Computed values

Within DFT-r2SCAN, Sc6TcO12 (No. 148) is found to have a ΔHf of -3.34 eV atom⁻¹.
alpha-TiCr2 was studied in DFT-r2SCAN, where its crystallographic density Dx equals 6.35 g/cc, its energy above the lowest-energy combination of other phases equals 82 meV per atom, its cohesive energy per atom equals 3.80 eV atom⁻¹ and its density of states at the Fermi level equals 0.46 per eV per atom.